When a magnesium–nitrogen defect pair (Mg_Hf–N_O) in m-HfO2 (charge +2, spin 1/2, on the O site with 3 Hf at a mean 2.08 Å, about C1 symmetry, nucleus: Hf with 7 O at 2.04 to 2.25 Å, 3.06 Å from the atom with the most spin) is calculated with DFT-HSE06 (remark: the isotropic part lacks core polarization), the principal component of A(¹⁷⁷Hf) with the smallest absolute value is 23.1 MHz, the intermediate-magnitude principal value of the ¹⁷⁷Hf hyperfine tensor is 23.3 MHz and the principal component of A(¹⁷⁷Hf) with the largest absolute value is 32.4 MHz.